[r²SCAN with a full core hole] amorphous Ga-Zn-O with Ga:Zn = 2:1, O atom (neighbours Ga at 1.84 Å (which has 4 O), Ga at 1.88 Å (4 O), Ga at 1.92 Å (5 O); 1.85 Å from the defect) at an O vacancy (charge +2; the missing O was bonded to 2 Ga and 1 Zn; nearest metals Ga at 1.9 Å, Ga at 2.2 Å, Zn at 2.5 Å, Ga at 3.4 Å and Ga at 3.5 Å), convolved with a 1 eV broadening function, energies calibrated on the observed peak of ZnO (remark: such values missed their lab check; a learned potential made the glass): O K-edge absorption onset at a cross section of 0.25 Mb = 533.19 eV, centre of gravity of the oxygen K-edge X-ray absorption spectrum over 528–548 eV = 538.88 eV, O K-edge XAS peak position (1st of 2 peaks) = 535.2 eV, energy of the 2nd of 2 peaks in the O K-edge XANES = 545.9 eV
[r²SCAN+rVV10//rev-vdW-DF2] the reaction Pt(C2H5)F5* → Pt(C2H4)F5* + H* on Pt(111) (remark: the same calculation in rev-vdW-DF2 missed its lab check; further bonds break past the saddle): activation barrier relative to the adsorbed reactant = 0.90 eV
[ωB97X-D3(BJ)] entrance-channel complex of the gas-phase MoO2Cl2 + Ga(CH3)3 → MoO2(CH3)Cl + Ga(CH3)2Cl exchange reaction, calculated as a singlet: d(Ga–Cl) for the bond formed by the reaction = 4.10 Å, Ga-Cl MBO (bond formed on reaction) = 0.00
[GGA-PBEsol] tungsten substituted for nickel at the coincidence-site-lattice (CSL) interface of NiAl(110) and Ru(0001), interfacial solute density of one atom per 0.93 nm², 8:15 surface cells in coincidence at 30°, ruthenium layer strained by -0.2% and -2.2% (remark: not checked against measurements; an idealized interface, with no sites tried inside the Ru): solute binding energy at the most stable site relative to a substitutional site in bulk NiAl, negative if bound = -0.93 eV
[ωB97M-V/SMD//B3LYP-D4] the second transition state in the aqueous cleavage of the Ge-O bond of GeF3-OSiH3 (a cluster model of SiGe's oxide) by acid hydrolysis with H3O⁺, 3 further explicit waters, etchant at 1 mol/L, associative path; at this point: Ge-O forms: Ge-O Wiberg bond order (bond to the leaving group) = 0.74, intrinsic atomic orbital (IAO) charge on the Ge center = 1.89 e, intrinsic atomic orbital (IAO) charge of the departing oxygen = -0.97 e, WBI of the forming Ge–O bond = 0.03
[HSE] cubic Y2O3, germanium substituting for yttrium (GeY), charge 0, spin 1/2, on the Y site with 6 O at a mean 2.28 Å, about C3 symmetry, nucleus: Y with 6 O at 2.18 to 2.36 Å, 4.22 Å from the atom with the most spin, mean of 3 alike (remark: this charge is never the stable one): spin density integrated over the atom's Voronoi cell = 0.000 electrons
[r²SCAN+rVV10 on rescaled rev-vdW-DF2 geometries] N-covered Mo(100) surface, 5.0 N atoms per nm² (remark: the same calculation in rev-vdW-DF2 missed its lab check on pure metals): per-N average adsorption energy relative to gaseous NH3 minus 3/2 gaseous H2, negative if exothermic = -1.74 eV
[DD-PBE0 on HSE06 geometries] monoclinic HfO2, copper–calcium complex (Cu_i–Ca_Hf), charge 0, spin 1/2, about C1 symmetry, nucleus: Hf with 7 O at 2.00 to 2.27 Å, 3.74 Å from the atom with the most spin: spin density integrated over the atom's Voronoi cell = 0.003 electrons
[LAK with a full core hole on r²SCAN geometries] amorphous In-Zn-O with In:Zn = 5:1, O atom (neighbours In at 2.14 Å (which has 4 O), In at 2.21 Å (6 O), Zn at 2.28 Å (4 O), In at 2.33 Å (5 O)), 1 eV broadening applied, energies calibrated with the experimental ZnO peak, for defect-free quenched realization 7 after reorganising to a lower-energy structure (remark: such values missed their lab check; a learned potential made the glass): O K-edge absorption onset at a cross section of 0.25 Mb = 530.94 eV, centre of gravity of the oxygen K-edge X-ray absorption spectrum over 528–548 eV = 538.16 eV, O K-edge XAS peak position (1st of 3 peaks) = 532.4 eV, energy of the 2nd of 3 peaks in the O K-edge XANES = 537.0 eV, photon energy at the 3rd of 3 O K-edge absorption maxima = 546.1 eV
[r²SCAN+rVV10] hydroxylated wurtzite ZnO(0001) slab carrying 5.6 bridging OH groups per square nanometer, band of the Hf-Cl stretch of Cl bonded to Hf (one mode per cell) at the reacting site after the step O-H* + HfCl4 → O-HfCl3* + HCl, A_cell = 1.1 nm² (remark: the slab has an unscreened polarization field; the product may have lower forms): average length of the stretching bonds = 2.354 Å, Cartesian interatomic force constant along the bond = 14.0 eV/Å²
[G0W0@ωB97X-D3(BJ)//ωB97X-D3(BJ)] gaseous GaMe2(NH3), name: amminedimethylgallium (remark: not checked against measurements): binding energy of occupied level 1 counted down from the HOMO, degenerate levels counted once = 6.1 eV, binding energy of occupied level 2 counted down from the HOMO, degenerate levels counted once = 8.9 eV, binding energy of occupied level 3 counted down from the HOMO, degenerate levels counted once = 9.3 eV, binding energy of occupied level 4 counted down from the HOMO, degenerate levels counted once = 10.9 eV, binding energy of occupied level 5 counted down from the HOMO, degenerate levels counted once = 11.3 eV, binding energy of occupied level 6 counted down from the HOMO, degenerate levels counted once = 13.1 eV
[HSE06 on r²SCAN geometries] amorphous Ga-Zn-O with Ga:Zn = 5:1, Zn atom (neighbours O at 1.90, 1.96, 1.98 and 2.06 Å; nearest metal Zn at 3.00 Å; 2.45 Å from the defect) at an O vacancy with two H 3.8 and 4.0 Å away (charge +1; as unbonded H and H on metal; the missing O was bonded to 3 Ga; the metals nearest to the vacant site are Ga at 1.7 Å, Ga at 2.1 Å, Ga at 2.5 Å, Ga at 3.0 Å and Ga at 3.4 Å) (remark: a learned potential made the glass; this form is never the stable one in HSE06): spin-up minus spin-down s-electron count in the atomic PAW sphere = -0.003 electrons, spin-up minus spin-down p occupancy of the atom's PAW sphere = -0.002 electrons, net spin of d character in the atom's projector augmented-wave sphere = 0.004 electrons